DFT results

Pt₃SiGe [Cmcm] by r²SCAN (remark: doubtful: it includes the strain energy of another functional's geometry) → excess enthalpy over a mechanical mixture of Cmcm Pt₃Ge₂ and Cmcm Pt₃Si₂ -15.43 meV per atom